- Ti$_4$IrCo [P4/mmm], Mg$_\text{Ti}$ defect (next to 4 Co, 1 Ir and 9 Ti), substituted fraction x = 1/16: DFT-r2SCAN substitution energy 1.37 eV
- AgPb2ClBr4 [C2/m], Bi substituting for Pb, 1 in 6: DFT-HSE06 (remark: doubtful: it includes the strain energy of another functional's geometry) substitution energy 1.53 eV
- Mg$_6$PtGa$_2$ [P31m], In$_\text{Mg}$ defect (13-fold site), substituted fraction x = 1/36: optPBE-vdW (remark: doubtful: it includes the strain energy of another functional's geometry) substitution energy 0.26 eV
- Ti$_3$SnC [C2/m], W$_\text{Ti}$ defect (site 2 of 2), substituted fraction x = 1/18: GAM (remark: doubtful: it includes the strain energy of another functional's geometry) substitution energy 1.55 eV
- β-HgS [F$\bar{4}$3m], Ni$_\text{Hg}$ defect, substituted fraction x = 1/16: r²SCAN+rVV10 (remark: doubtful: the run may have ended in a false, metastable or unconverged electronic or spin state) substitution energy 0.15 eV
- Li6UO6 [R-3m], F substituting for O, 1 in 24: SevenNet-l3i5+D3(BJ) (machine-learned potential) substitution energy -1.16 eV
- Ag$_3$PSe$_4$ [Pmn2$_1$], Pd$_\text{P}$ defect, substituted fraction x = 1/4: MACE-MPA-0 (machine-learned potential) (remark: doubtful: it relaxed to a cell whose proportions differ from the given one's by over 8%) substitution energy 0.95 eV
- Pd$_{13}$Si$_2$ [P$\bar{1}$], Ge$_\text{Si}$ defect, substituted fraction x = 1/4: DFT-HSE06 substitution energy 0.62 eV
- hexagonal WSi$_2$ [P6$_2$22], P$_\text{Si}$ defect, substituted fraction x = 1/18: DFT-PBEsol substitution energy 1.06 eV
- Ta5WCN5 [Pm], S substituting for N (site 1 of 5), 1 in 10: DFT-HSE06 substitution energy 3.09 eV
- MgCd$_3$Hg$_2$S$_6$ [Cm], Al$_\text{Hg}$ defect (site 1 of 2), substituted fraction x = 1/6: DFT-HSE06 (remark: doubtful: it includes the strain energy of another functional's geometry) substitution energy -1.31 eV
- Y$_4$AsSe$_3$ [Pm$\bar{3}$m], Cl$_\text{Se}$ defect, substituted fraction x = 1/12: r²SCAN+SOC (remark: doubtful: it includes the strain energy of another functional's geometry) substitution energy 1.38 eV